Calculated properties

When a primary knock-on gallium atom in Ga1 N1 (space group P6₃mc) (wurtzite-type, 192-atom supercell at 0 K, recoil atom 4-fold coordinated by N, launched along [0.91 -0.22 -0.69 -1], 48° from head-on with a bonding partner, N atom 4.5 Å along the launch line and 0.9 Å off it) is calculated with r²SCAN molecular dynamics, the max. PKA displacement (E_PKA = 11.9 eV) is 1.96 Å, the max. PKA displacement (E_PKA = 14.3 eV) is 2.31 Å, the max. PKA displacement (E_PKA = 17.2 eV) is 2.65 Å, the max. PKA displacement (E_PKA = 20.6 eV) is 2.94 Å, the max. PKA displacement (E_PKA = 24.8 eV) is 3.18 Å and the max. PKA displacement (E_PKA = 27.1 eV) is 3.29 Å.

We ran r²SCAN molecular dynamics on a recoiling Al atom in AlF3 (α-AlF3 structure, bonded to 6 F, 176-atom cell at 0 K, kicked along [-0.73 1 -0.27 0.68], 43° from pointing at a bonded neighbour, on a line that passes 0.8 Å from the F atom 3.6 Å ahead) and found that its max. PKA displacement (E_PKA = 29.7 eV) is 3.62 Å.

We ran r²SCAN molecular dynamics on a primary knock-on oxygen atom in N2 O1 Si2 (Si2N2O-type structure (a > b > c), 2 Si neighbours, 200 atoms, 0 K, knock-on launched ≈3° from one of its bond directions, towards that neighbour, 3° off the nearest bonded-neighbour direction, 84° to the c axis, 0.1 Å impact parameter with the Si atom 1.6 Å ahead) (remark: the pseudopotentials are a few % off in the closest collision) and found that its max. PKA displacement (E_PKA = 46.9 eV) is 3.11 Å and its max. PKA displacement (E_PKA = 51.4 eV) is 4.30 Å.

We ran r²SCAN molecular dynamics on a recoiling Si atom in SiO2 (α-quartz structure, bonded to 4 O, 180-atom cell at 0 K, kicked about 3° off [10-10], 50° from pointing at a bonded neighbour, on a line that passes 1.0 Å from the O atom 4.0 Å ahead) and found that its max. PKA displacement (E_PKA = 32.6 eV) is 3.22 Å, its max. PKA displacement (E_PKA = 35.7 eV) is 3.35 Å, its max. PKA displacement (E_PKA = 42.8 eV) is 3.58 Å, its max. PKA displacement (E_PKA = 51.4 eV) is 4.86 Å, its max. PKA displacement (E_PKA = 56.3 eV) is 5.13 Å and its max. PKA displacement (E_PKA = 61.6 eV) is 5.72 Å.